DFT results

We ran WC on ordered AlAs0.5P0.5 (P3m1) (on the lattice of Ga2AsP) and found that its theoretical direct band gap is 2.033 eV.

When PbZrO2Se (P4/mmm) is calculated with HSE03, the theoretical VBM–CBM gap is 1.4 eV.